First-principles data

crystal & space group & case & theory & remark & result \\
\hline
MgSnP2 & I-42d & +3.6% uniaxial strain along [110], other dimensions held & SevenNet-l3i5 (machine-learned potential) & - & strain energy 9.634 meV per atom; uniaxial tensile stress (negative in compression) 3.277 GPa \\
rock-salt cadmium sulfide & - & (111) plane strained biaxially by +2% & r2SCAN meta-GGA & - & strain energy 6.220 meV per atom; average of the two in-plane principal stresses (tension taken as positive) 2.626 GPa \\
zinc-blende ZnSe & F-43m & +2.25% uniaxial strain along [110], other dimensions held & LDA+U & - & strain energy 3.620 meV per atom; uniaxial tensile stress (negative in compression) 2.604 GPa \\
magnesium oxide & - & -2% [001] uniaxial strain & DFT (PBEsol) & - & strain energy 3.198 meV per atom; uniaxial tensile stress (negative in compression) -5.622 GPa \\
zinc-blende MgSe & F-43m & +1.6% biaxial strain in the (001) plane & vdW-DF-C09 & - & strain energy 1.846 meV per atom; average of the two in-plane principal stresses (tension taken as positive) 0.669 GPa \\
Al$_3$PSb$_2$ & Imm2, #44 & under biaxial strain of +4.5% in the (001) plane, other dimensions fixed & PET-OMat-S (machine-learned potential) & - & strain energy 39.81 meV per atom; average of the two in-plane principal stresses (tension taken as positive) 4.812 GPa \\
lithium orthotantalate & C2/m, #12 & (001) plane strained biaxially by -2% & r2SCAN meta-GGA & - & strain energy 5.999 meV per atom; average of the two in-plane principal stresses (tension taken as positive) -5.176 GPa \\
A15 niobium-germanium & - & uniaxial [001] strain of +3%, laterally clamped & DFT (PBEsol) & doubtful & strain energy 8.542 meV per atom \\
aluminum arsenide & - & (110) plane strained biaxially by +1.5% & DFT-LDA & - & strain energy 4.740 meV per atom; average of the two in-plane principal stresses (tension taken as positive) 2.253 GPa \\
δ-Al$_3$Ni$_2$ & - & -2% [11$\bar{2}$0] uniaxial strain & MACE-MPA-0 (machine-learned potential) & - & strain energy 3.654 meV per atom; uniaxial tensile stress (negative in compression) -4.185 GPa \\
ordered Sn$_{0.125}$Ge$_{0.125}$Si$_{0.75}$ & Pm, #6 & applied [100]–[001] shear of +1.5% & CHGNet 0.3.0 (machine-learned potential) & - & strain energy 0.154 meV per atom; τ$_{shear}$ 0.155 GPa \\
YScC & P2/m, #10 & +1.6% [010] uniaxial strain & PET-OMat-S (machine-learned potential) & - & strain energy 2.085 meV per atom; uniaxial tensile stress (negative in compression) 2.005 GPa \\
Pb$_2$CdSnTe$_4$ & P4mm, #99 & (110) plane strained biaxially by -1.6% & PET-OMAD-S (machine-learned potential) & - & strain energy 6.383 meV per atom; average of the two in-plane principal stresses (tension taken as positive) -2.144 GPa \\
CsHF & C2/m, #12 & -1.5% [100] uniaxial strain & vdW-DF3-opt1 & - & strain energy 0.720 meV per atom; uniaxial tensile stress (negative in compression) -0.713 GPa \\
Pb3O4 & Pbam & -1.5% biaxial strain in the (100) plane & DFT-LDA & - & strain energy 4.157 meV per atom; average of the two in-plane principal stresses (tension taken as positive) -2.733 GPa \\
beta-beryllium oxide & - & +1.5% [100] uniaxial strain & Tersoff (force field) & - & strain energy 2.068 meV per atom; uniaxial tensile stress (negative in compression) 5.442 GPa \\
In3AlSe6 & R3 & -1.5% biaxial strain in the (0001) plane & SevenNet-0 (machine-learned potential) & - & strain energy 3.014 meV per atom; average of the two in-plane principal stresses (tension taken as positive) -1.371 GPa \\
ScInN2 & I41/amd & -0.75% biaxial strain in the (001) plane & r2SCAN meta-GGA & - & strain energy 1.572 meV per atom; average of the two in-plane principal stresses (tension taken as positive) -2.554 GPa \\
Cd$_2$Sn$_2$P$_3$Sb & C2, #5 & (010) plane strained biaxially by +1.5% & r2SCAN meta-GGA & - & strain energy 2.941 meV per atom; average of the two in-plane principal stresses (tension taken as positive) 1.117 GPa \\
CsSnH & Ama2, #40 & applied [010]–[100] shear of +2.25% & DFT (PBEsol) & - & strain energy 0.115 meV per atom; τ$_{shear}$ 0.051 GPa \\
InGaZnO4 & R3m & -3% biaxial strain in the (11-20) plane, other dimensions held & DFT (PBEsol) & - & strain energy 28.94 meV per atom; average of the two in-plane principal stresses (tension taken as positive) -13.04 GPa \\
RaAuSeF & P4/nmm, #129 & (110) plane strained biaxially by -1.5% & DFT (PBEsol) & - & strain energy 1.728 meV per atom; average of the two in-plane principal stresses (tension taken as positive) -0.823 GPa \\
GaAl2BP4 & P3m1 & +1.5% biaxial strain in the (0001) plane, other dimensions held & optPBE-vdW & - & strain energy 5.283 meV per atom; average of the two in-plane principal stresses (tension taken as positive) 2.943 GPa \\
In$_4$GaP$_3$As$_2$ & R3m, #160 & uniaxial [11$\bar{2}$0] strain of +3%, laterally clamped & GFN1-xTB (tight binding) & - & strain energy 6.368 meV per atom; uniaxial tensile stress (negative in compression) 2.613 GPa \\